Computed values

PET-OMat-S (machine-learned potential) gives tetragonal Ni4CuAl3 [P4/mmm] an isotropic shear modulus μ (Hill approximation) of 44.67 GPa, an isotropic Young's modulus in the Voigt–Reuss–Hill (VRH) scheme of 122.8 GPa, an elastic tensor component C11 of 276.0 GPa, an elastic tensor component C12 of 55.18 GPa, an elastic tensor component C13 of 160.2 GPa and an elastic tensor component C33 of 166.2 GPa. r²SCAN predicts that LuScTa2N4O2 [Fmm2] has a formation energy per atom of -2.0 eV/atom. HSE gives orthorhombic Pb3CdS4 [Pmn21] a formation energy per atom of -0.5 eV/atom. optPBE-vdW predicts that zincblende VS has an electronic density of states near the Fermi level (within about 0.2 eV) of 0.542 states/eV per atom, an average vF of 4.006 10⁵ m/s, a spin polarisation near the Fermi level of -7.11 % and a largest local spin magnetic moment μ_spin of 2.023 Bohr magnetons. r2SCAN+rVV10 predicts that trigonal NbPt4S6Se4 [P3m1] (uniaxially strained by +2.4% along [11-20]) has a cell parameter a of 3.586 angstrom, a c lattice constant of 26.86 angstrom, a volumetric mass density of 7.559 g cm⁻³, a mean nearest-neighbour (NN) spacing of 2.448 angstrom, a minimum distance from S to its nearest neighbors of 2.391 angstrom and a longest S–neighbour distance in the first coordination sphere of 2.519 angstrom. HSE gives monoclinic MgC2 [C2/m] a volumetric mass density of 2.218 g cm⁻³, a mean nearest-neighbour (NN) spacing of 1.566 angstrom, a cell parameter a of 6.579 angstrom, a b lattice parameter of 3.431 angstrom, a c lattice constant of 6.654 angstrom and a conventional unit cell angle β of 105.6 °. Experimentally, MgC2 (tetragonal, P42/mnm) has a density of 2.1 g/cm³. HSE gives monoclinic Pt4Co4Si3Ge [Pm] a total magnetic moment per atom of 0.5 μB/atom. r2SCAN+D3(BJ) gives monoclinic InGa5Te3Se3 [Cm] (biaxial ε∥ = +0.5%, (001) plane) a volume of 29 Å³/atom. MACE-MPA-0 (machine-learned potential) gives orthorhombic CsCuZnSe2 [Cmme] a volume of 30 Å³/atom. SevenNet-0+D3(BJ) (machine-learned potential) predicts that orthorhombic Cs2CaMgAg2S4 [C222] has a lowest optical phonon frequency at Γ (imaginary shown as negative) of 27.54 1/cm. TPSS predicts that orthorhombic MgHgZnTe3 [Imm2] has an average electron effective mass of 0.08 mₑ. PBEsol+SOC predicts that tetragonal Pd3FePt4 [P4/mmm] (keeping the Mn3FePt4 lattice) has an electronic density of states near the Fermi level (within about 0.2 eV) of 1.357 states/eV per atom, a largest local spin magnetic moment μ_spin of 2.967 Bohr magnetons and a magnitude of the largest atomic orbital magnetic moment of 0.063 Bohr magnetons.